DFT results

When stibiocolumbite (NbSbO4) is calculated with r2SCAN+rVV10, the orientation-averaged dn/dp is 13.49 10⁻³ per GPa, the maximum stress-optic coefficient is 14.4 per TPa, the max. AOFM for longitudinal acoustic waves is 20.08 10⁻¹⁵ s³/kg and the maximum n⁷p²/(ρv) for Brillouin scattering is 1072.6 10⁻⁹ m² s/kg. When Tl4PbTeBr8 in I-4 is calculated with r2SCAN+rVV10, the orientation-averaged dn/dp is 60.28 10⁻³ per GPa, the maximum stress-optic coefficient is 53.46 per TPa, the max. AOFM for longitudinal acoustic waves is 223.23 10⁻¹⁵ s³/kg and the maximum n⁷p²/(ρv) for Brillouin scattering is 1633 10⁻⁹ m² s/kg. When Na2SnBrCl3 in Imm2 is calculated with r2SCAN+rVV10, the orientation-averaged dn/dp is 71.03 10⁻³ per GPa, the maximum stress-optic coefficient is 120.26 per TPa, the max. AOFM for longitudinal acoustic waves is 422.24 10⁻¹⁵ s³/kg and the maximum n⁷p²/(ρv) for Brillouin scattering is 12860 10⁻⁹ m² s/kg. We ran r2SCAN+rVV10 on SiS2 in Fdd2 and found that its orientation-averaged dn/dp is 57.89 10⁻³ per GPa, its maximum stress-optic coefficient is 28.06 per TPa, its max. AOFM for longitudinal acoustic waves is 106.30 10⁻¹⁵ s³/kg and its maximum n⁷p²/(ρv) for Brillouin scattering is 1860 10⁻⁹ m² s/kg. When garnet Li3Nd3Te2O12 is calculated with r2SCAN, the orientation-averaged dn/dp is 0.50 10⁻³ per GPa, the maximum stress-optic coefficient is 3.02 per TPa, the max. AOFM for longitudinal acoustic waves is 0.18 10⁻¹⁵ s³/kg and the maximum n⁷p²/(ρv) for Brillouin scattering is 12.0 10⁻⁹ m² s/kg. We ran r2SCAN+rVV10 on Bi2O3 in Iba2 and found that its orientation-averaged dn/dp is 38.62 10⁻³ per GPa, its maximum stress-optic coefficient is 21.24 per TPa, its max. AOFM for longitudinal acoustic waves is 103.60 10⁻¹⁵ s³/kg and its maximum n⁷p²/(ρv) for Brillouin scattering is 884.4 10⁻⁹ m² s/kg. We ran r2SCAN+rVV10 on Tl6Ti2O7 in C2/m and found that its orientation-averaged dn/dp is 78.24 10⁻³ per GPa, its max. AOFM for longitudinal acoustic waves is 357.50 10⁻¹⁵ s³/kg and its maximum n⁷p²/(ρv) for Brillouin scattering is 3032 10⁻⁹ m² s/kg. We ran r2SCAN+rVV10 on Na3BiSe3 in P2_13 and found that its orientation-averaged dn/dp is 96.63 10⁻³ per GPa, its maximum stress-optic coefficient is 49.28 per TPa, its max. AOFM for longitudinal acoustic waves is 328.22 10⁻¹⁵ s³/kg and its maximum n⁷p²/(ρv) for Brillouin scattering is 4193 10⁻⁹ m² s/kg. When Na2S3 in C2/c is calculated with r2SCAN+rVV10, the orientation-averaged dn/dp is 86.37 10⁻³ per GPa, the maximum stress-optic coefficient is 99.3 per TPa, the max. AOFM for longitudinal acoustic waves is 354.30 10⁻¹⁵ s³/kg and the maximum n⁷p²/(ρv) for Brillouin scattering is 6347.1 10⁻⁹ m² s/kg. When ErCl3 in C2/m is calculated with r2SCAN+rVV10, the orientation-averaged dn/dp is 48.74 10⁻³ per GPa, the max. AOFM for longitudinal acoustic waves is 50.47 10⁻¹⁵ s³/kg and the maximum n⁷p²/(ρv) for Brillouin scattering is 339.1 10⁻⁹ m² s/kg. We ran r2SCAN+rVV10 on TlIn4S5Br in Pmn2_1 and found that its orientation-averaged dn/dp is 25.49 10⁻³ per GPa, its maximum stress-optic coefficient is 15.79 per TPa, its max. AOFM for longitudinal acoustic waves is 77.73 10⁻¹⁵ s³/kg and its maximum n⁷p²/(ρv) for Brillouin scattering is 1162 10⁻⁹ m² s/kg. When KBiCl4 in P-1 is calculated with r2SCAN+rVV10, the orientation-averaged dn/dp is 37.90 10⁻³ per GPa, the maximum stress-optic coefficient is 40.4 per TPa, the max. AOFM for longitudinal acoustic waves is 78.09 10⁻¹⁵ s³/kg and the maximum n⁷p²/(ρv) for Brillouin scattering is 688.9 10⁻⁹ m² s/kg. When AgCu2AlGeS5 in Cc is calculated with r2SCAN, the orientation-averaged dn/dp is -5.25 10⁻³ per GPa, the maximum stress-optic coefficient is 38.86 per TPa, the max. AOFM for longitudinal acoustic waves is 24.99 10⁻¹⁵ s³/kg and the maximum n⁷p²/(ρv) for Brillouin scattering is 197.2 10⁻⁹ m² s/kg. We ran r2SCAN on InSn2SbO8 in C2/c and found that its orientation-averaged dn/dp is -5.05 10⁻³ per GPa, its maximum stress-optic coefficient is 5.65 per TPa, its max. AOFM for longitudinal acoustic waves is 4.70 10⁻¹⁵ s³/kg and its maximum n⁷p²/(ρv) for Brillouin scattering is 152.8 10⁻⁹ m² s/kg. When In3GaS4 in Pm is calculated with r2SCAN, the orientation-averaged dn/dp is 101.76 10⁻³ per GPa, the maximum stress-optic coefficient is 44.1 per TPa, the max. AOFM for longitudinal acoustic waves is 427.59 10⁻¹⁵ s³/kg and the maximum n⁷p²/(ρv) for Brillouin scattering is 5211.2 10⁻⁹ m² s/kg. When KNaCu6S4 in P-3m1 is calculated with r2SCAN+rVV10, the orientation-averaged dn/dp is 66.49 10⁻³ per GPa, the maximum stress-optic coefficient is 52.99 per TPa, the max. AOFM for longitudinal acoustic waves is 189.19 10⁻¹⁵ s³/kg and the maximum n⁷p²/(ρv) for Brillouin scattering is 3205 10⁻⁹ m² s/kg.